{"formula": "Rh2Pd2Pt", "sg": "Cmcm", "xc": "r²SCAN", "colour CIELAB (L*)": 91, "colour CIELAB (a*)": 0.00, "colour CIELAB (b*)": 3, "colour CIELAB (C*)": 3}
{"formula": "La2NiGa6", "sg": "Fm-3m", "xc": "r²SCAN", "colour CIELAB (L*)": 81, "colour CIELAB (a*)": -2, "colour CIELAB (b*)": -2, "colour CIELAB (C*)": 3}
{"formula": "TiPtCuZn", "sg": "F-43m", "xc": "r²SCAN", "colour CIELAB (L*)": 77, "colour CIELAB (a*)": -5, "colour CIELAB (b*)": 10, "colour CIELAB (C*)": 12}
{"formula": "LaPdSi3", "sg": "I4mm", "xc": "r²SCAN", "colour CIELAB (L*)": 79, "colour CIELAB (a*)": 0.00, "colour CIELAB (b*)": 1, "colour CIELAB (C*)": 1}
{"formula": "CaRhAl4Si2", "sg": "P4/mmm", "xc": "r²SCAN", "colour CIELAB (L*)": 77, "colour CIELAB (a*)": -1, "colour CIELAB (b*)": 1, "colour CIELAB (C*)": 1}
{"formula": "Pd3Zn", "sg": "I4/mmm", "xc": "r²SCAN", "colour CIELAB (L*)": 84, "colour CIELAB (a*)": 1, "colour CIELAB (b*)": 3, "colour CIELAB (C*)": 3}
{"formula": "Zr3Co2Ru", "sg": "Cmmm", "xc": "r²SCAN", "colour CIELAB (L*)": 76, "colour CIELAB (a*)": 0.00, "colour CIELAB (b*)": -2, "colour CIELAB (C*)": 2}
{"formula": "LaMg3", "sg": "P63/mmc", "xc": "r²SCAN", "colour CIELAB (L*)": 85, "colour CIELAB (a*)": -2, "colour CIELAB (b*)": 7, "colour CIELAB (C*)": 8}
{"formula": "Ru2AlB2", "sg": "I4/mmm", "xc": "r²SCAN", "colour CIELAB (L*)": 69, "colour CIELAB (a*)": -6, "colour CIELAB (b*)": -6, "colour CIELAB (C*)": 9}
{"formula": "CrTeS", "sg": "P3m1", "xc": "r2SCAN+rVV10", "colour CIELAB (L*)": 70, "colour CIELAB (a*)": 0.00, "colour CIELAB (b*)": 3, "colour CIELAB (C*)": 3}
{"formula": "ZrFe5B2", "sg": "Immm", "xc": "r²SCAN", "colour CIELAB (L*)": 81, "colour CIELAB (a*)": 0.00, "colour CIELAB (b*)": 5, "colour CIELAB (C*)": 5}
{"formula": "Fe3Pt", "sg": "Cmcm", "xc": "r²SCAN", "colour CIELAB (L*)": 80, "colour CIELAB (a*)": -1, "colour CIELAB (b*)": 5, "colour CIELAB (C*)": 5}